Computed values

| Crystal | Symmetry | System | Method | Remark | Result |
|---|---|---|---|---|---|
| a-InGaZnO$_{4}$ at a low density of 4.75 g/cm³ | - | In atom (with a share of the trapped electrons; neighbours O at 2.02, 2.20 and 2.24 Å; nearest metal In at 2.77 Å; 2.14 Å from the defect) at an O vacancy holding one H (charge -1; as H on metal; the missing O was bonded to 2 In and 1 Zn; nearest metals In at 2.1 Å, In at 2.1 Å, Zn at 2.2 Å, Zn at 2.7 Å and Zn at 3.6 Å) | LAK ΔSCF on r2SCAN geometries | not checked against measurements; a learned potential made the glass; metals trap two of the electrons, and in HSE06 such forms are almost never as stable as charge +1; without the cell's charged background, about 0.2 eV higher per unit of positive charge | In 3d core-level binding energy shift relative to the In average in the defect-free film 0.01 eV |
| bixbyite In2O3 | Ia-3 | Ga on In's site, charge 0, on the In site with 6 O at 2.18 Å, atom: In with 6 O at 2.18 to 2.20 Å, 5.1 Å from the defect | r2SCAN ΔSCF | such values missed their lab check, which had only other elements | In 3d core-level shift relative to the same site in the perfect crystal 0.03 eV; In 3d XPS chemical shift vs. the mean of all indium sites in the defect-free crystal -0.01 eV; initial-state contribution to the In 3d core-level shift relative to the same site in the perfect crystal 0.03 eV; core-hole screening component of the indium 3d XPS chemical shift vs. the same crystallographic site in the defect-free crystal 0.00 eV |
| non-crystalline In–Ga–Zn oxide with [In]:[Ga]:[Zn] = 4:2:3 | - | In atom (with a share of the trapped electrons; neighbours O at 2.18, 2.19, 2.20 and 2.30 Å; nearest metal In at 3.03 Å; 1.41 Å from the defect) at an O vacancy holding one H (charge -1; as H on metal; the missing O was bonded to 1 In, 1 Ga and 2 Zn; nearest metals In at 1.4 Å, In at 2.1 Å, In at 2.1 Å, Zn at 3.0 Å and Ga at 3.4 Å) | r2SCAN ΔSCF | not checked against measurements; a learned potential made the glass; metals trap two of the electrons, and in HSE06 such forms are almost never as stable as charge +1; without the cell's charged background, about 0.2 eV higher per unit of positive charge | In 3d core-level binding energy shift relative to the In average in the defect-free film -0.42 eV |
| non-crystalline In–Ga–Zn oxide with [In]:[Ga]:[Zn] = 5:1:3 | - | In atom (neighbours O at 2.09, 2.18, 2.27, 2.28 and 2.40 Å; H at 1.78 Å; nearest metal Zn at 2.92 Å; 1.78 Å from the defect) at interstitial H (charge -1; as H on metal; nearest metals In at 1.8 Å, Zn at 1.9 Å, In at 2.7 Å, Zn at 2.8 Å and Zn at 3.6 Å) | LAK ΔSCF on r2SCAN geometries | not checked against measurements; a learned potential made the glass; usually not the lowest form at this charge; without the cell's charged background, about 0.2 eV higher per unit of positive charge | In 3d core-level binding energy shift relative to the In average in the defect-free film -0.51 eV |
| non-crystalline In–Ga–Zn oxide with [In]:[Ga]:[Zn] = 2:2:1 | - | In atom (neighbours O at 2.11, 2.11, 2.13, 2.14, 2.33 and 2.45 Å; nearest metal Ga at 3.01 Å), defect-free, melt-quenched sample 4 | r2SCAN ΔSCF | not checked against measurements; a learned potential made the glass | In 3d core-level binding energy shift relative to the In average in the defect-free film 0.00 eV |
| non-crystalline In–Ga–Zn oxide with [In]:[Ga]:[Zn] = 5:1:6 | - | In atom (neighbours O at 2.12, 2.13, 2.15, 2.16 and 2.20 Å; nearest metal Zn at 3.05 Å; 2.19 Å from the defect) at an O vacancy (charge +2; the missing O was bonded to 1 In, 1 Ga and 2 Zn; nearest metals In at 2.2 Å, Zn at 2.6 Å, Zn at 2.8 Å, Ga at 2.9 Å and Zn at 3.0 Å) | LAK ΔSCF on r2SCAN geometries | not checked against measurements; a learned potential made the glass; the structure isn't a minimum in HSE06; without the cell's charged background, about 0.2 eV higher per unit of positive charge | In 3d core-level binding energy shift relative to the In average in the defect-free film 0.52 eV |